Computed values

We ran DD-PBE0 on ScSiTe₃ (space group P3̄1m) and found that its theoretical band gap is 1.08 eV.
When MgLu₃Rh₃Cu₂ (space group Amm2) (-0.8% isotropic strain within the (001) plane) is calculated with r2SCAN, the theoretical band gap is 0.00 eV.
When MgZrSi₂O₇ (space group C2) is calculated with HLE16, the theoretical band gap is 4.83 eV.
When CuFe₃Ni₃ (space group R3m) is calculated with r2SCAN, the theoretical band gap is 0.00 eV.
We ran optB88-vdW on ordered Sn₀.₅Si₀.₅O₂ (space group Cc) (+1.5% [001]/[010] shear strain) and found that its theoretical band gap is 3.26 eV.
When Nb₃Al (space group P4/mmm) is calculated with r²SCAN-L, the theoretical band gap is 0.00 eV. Experimentally, Nb3Al (Pm-3n) has a band gap of 0 eV (a metal, no gap).
We ran r2SCAN on Ta2MoOs (space group Fm-3m) (+1.5% biaxial strain in the (111) plane) and found that its theoretical band gap is 0.00 eV.
When NbRuCoAl (space group F4̄3m) is calculated with HSE06, the theoretical band gap is 0.00 eV.
When YbPd₅Al₂ (space group I4/mmm) is calculated with HSE06, the theoretical band gap is 0.00 eV.
When Al₂TeS₄ (space group C2/m) (+4.5% [010]/[100] shear strain) is calculated with HSE06+D3, the theoretical band gap is 2.48 eV.
When a 2D form of CrS₂ is calculated with HSE06 (remark: not the ground state), the theoretical band gap is 0.00 eV.
When monoclinic HfO₂ (space group P2₁/c) (+1.5% [010]/[001] shear strain) is calculated with DD-RSH-CAM, the theoretical band gap is 6.72 eV. In the lab, unstrained HfO2 (monoclinic, P21/c) shows a band gap of 6.0 eV (approximate).
We ran r2SCAN on Ti₄PbSiC₂ (space group P6̄m2) and found that its theoretical band gap is 0.00 eV.
We ran LDA on KTlCdSnSe₄ (space group I222) and found that its theoretical band gap is 1.70 eV.
We ran HSE06 on ordered Hg₀.₆Zn₀.₄S (space group R3m) (+2% biaxial strain parallel to (112̄0), zero out-of-plane strain) and found that its theoretical band gap is 0.89 eV.
We ran r2SCAN on rhombohedral Bi (+0.75% [11̄00]/[112̄0] shear strain) and found that its theoretical band gap is 0.00 eV. When unstrained Bi (R-3m) is measured, the smallest direct gap is 0.01 eV (semimetal, gap at L point, approximate).
When PtNb2S6 (space group C2/m) (at 3 GPa) is calculated with rev-vdW-DF2, the theoretical band gap is 0.00 eV.
We ran LDA on C₃Te₂ (space group Cmce) and found that its theoretical band gap is 0.47 eV.
When Ti₁₂HfIn₃ (space group Imm2) (6 GPa) is calculated with rMS-RPBEl, the theoretical band gap is 0.00 eV.
We ran PBEsol on Y₃SiN (space group Cmcm) (+1% isotropic strain within the (001) plane) and found that its theoretical band gap is 0.00 eV.
When FeCo₃Pd₄Ni₆ (space group Pm) is calculated with r²SCAN+rVV10, the theoretical band gap is 0.00 eV.
We ran HSE06 on W₂CrSe₄Te₂ (space group P3m1) and found that its theoretical band gap is 1.20 eV.
We ran vdW-DF-cx on KVF₂Cl₂ (space group P4/mmm) and found that its theoretical band gap is 0.00 eV.
We ran HSE06 on ordered Mg₀.₂Hg₀.₈S (space group P3m1) (-2% [11̄00] uniaxial strain) and found that its theoretical band gap is 0.70 eV.